{"compound": "Ir(CH2CHCH2)3* → Ir(CH2CHCH2)2(CH2CCH2)* + H* on Ir(111) precovered with 5.6 NH/nm²", "system": "1.61 nm² of surface per periodic cell", "method": "harmonic transition-state theory on RPBE//rev-vdW-DF2", "remark": "the layer has a lower arrangement that the search missed; the search may have missed a lower arrangement of the layer; any barrier to entering the layer is left out; may be too fast, as any rise to the separated fragments isn't counted", "log10 of the unblocked reaction probability per gas-surface encounter at 300 °C (no blocking by the layer)": -20.0}
{"compound": "HCOOH* → HCO* + OH* step on acac-precovered Mo(321) (1.8 acac nm⁻²)", "system": "1.67 nm² cell, acac: acetylacetonate", "method": "harmonic transition-state theory on r2SCAN+rVV10//rev-vdW-DF2", "remark": "the same calculation in rev-vdW-DF2 missed its lab check on clean surfaces' barriers; the layer has a lower arrangement that the search missed; any barrier to entering the layer is left out", "log10 of the unblocked reaction probability per gas-surface encounter at 300 °C (no blocking by the layer)": 0.0}
{"compound": "surface reaction CH3CH2OH* → CH2CH2OH* + H* over Rh(111) in the presence of 1.9 adsorbed acac groups per nm²", "system": "1.57 nm² cell, acac: acetylacetonate", "method": "harmonic transition-state theory on rev-vdW-DF2", "remark": "this method missed its lab check on clean surfaces' barriers; any barrier to entering the layer is left out", "log10 of the unblocked reaction probability per gas-surface encounter at 300 °C (no blocking by the layer)": -3.0}
{"compound": "reaction Ru(PhEt)(chd)* → Ru(cyclo[C(CH2CH2)CHCHCHCHCH])(chd)* + H* on Ru(10-15) precovered with 11.8 H per nm²", "system": "1.69 nm² cell, PhEt: ethylbenzene, chd: 1,3-cyclohexadiene", "method": "harmonic transition-state theory on r2SCAN+rVV10//rev-vdW-DF2", "remark": "the same calculation in rev-vdW-DF2 missed its lab check on clean surfaces' barriers; any barrier to entering the layer is left out; may be too fast, as any rise to the separated fragments isn't counted", "log10 of the unblocked reaction probability per gas-surface encounter at 300 °C (no blocking by the layer)": 0.0}